DFT results

CrFe5Al2 intermetallic (space group I4/mmm, no. 139) by rVV10 (remark: doubtful: it includes the strain energy of another functional's geometry) -> formation energy per atom -0.15 eV per atom
carbon dioxide-I, at 1.5 GPa by GW (G0W0 from PBE) -> theoretical minimum vertical band gap 10.62 eV
ZrCu4Cd (space group F-43m) by PBEsol -> formation energy per atom -0.18 eV per atom
PtNi3Ge2 (space group P4mm) by PBEsol+DMFT -> theoretical VBM–CBM gap 0.00 eV
LiPd2In intermetallic (space group Fm-3m, no. 225) by PBEsol -> formation energy per atom -0.59 eV per atom
lanthanum copper oxide (LaCu7O12) (space group Im-3, no. 204) by AM05 -> DOS within ~0.4 eV of EF 0.512 states/eV per atom
PbI2, sheet, +1% biaxial strain in its plane by WC -> theoretical VBM–CBM gap 2.39 eV
Rb2TiBrCl5 (space group I4mm), +0.75% uniaxial strain along [110] by PBEsol -> E(ε) − E(0) 0.062 meV atom⁻¹, uniaxial stress σ (positive in tension) 0.099 GPa
lanthanum palladium arsenide (La2PdAs2) (space group P6_3/mmc, no. 194), +3% biaxial strain in the (0001) plane, other dimensions held by r2SCAN -> E(ε) − E(0) 29.20 meV atom⁻¹, mean biaxial stress (tension positive) 5.807 GPa
strontium palladium bromide (SrPdBr6) (space group R-3, no. 148), +2% uniaxial strain along [1-100] by r2SCAN -> theoretical minimum vertical band gap 0.996 eV
C16H12N8Se2 (space group P-1, no. 2) by rVV10 (remark: doubtful) -> mh* (harmonic average over directions) 3.141 m_0
Mg4Co intermetallic (space group Ibam, no. 72) by HSE12 -> net magnetic moment μ 0.30 μB/atom
C2H6Br5SeTa (space group Cmc2_1, no. 36) by LDA (remark: doubtful: it includes the strain energy of another functional's geometry) -> formation energy per atom -0.62 eV per atom
Ta2Ag (space group Fmmm), on the lattice of Ta2Zn by PET-MAD-S 1.6 (machine-learned potential) -> K0 199 GPa
C6H4BrNO2 (space group P1, no. 1), at 2 GPa by rVV10 -> theoretical minimum vertical band gap 2.958 eV
Ta4AlW5 intermetallic (space group P4/mmm, no. 123), +2.4% biaxial strain in the (100) plane by MS1 -> DOS within ~0.2 eV of EF 0.768 states/eV per atom